Computed values

We ran r²SCAN + T-matrix and Boltzmann transport on H at an interstitial site in c-BN (RTA solution at 300 K, charge-neutral centers with 1 unpaired electron, N_def = 1×10^20 cm^-3) (remark: this method missed its lab check; leaves out scattering by the defect's spin or reorientation) and found that its phonon frequency at 50% cumulative lattice thermal conductivity is 8.2 THz and its mean free path below which phonons carry 50% of the heat is 380 nm.